Simulation summary

r2SCAN meta-GGA predicts that PtRh3Ru2 (Cmcm) has a formation energy from the elements of 0.01 eV/atom.
r2SCAN meta-GGA predicts that AuNi4Hf (F-43m) has an average QTAIM atomic volume of Hf of 12.3 Å3, an average QTAIM atomic volume of Ni of 11.5 Å3 and an average QTAIM atomic volume of Au of 18.6 Å3.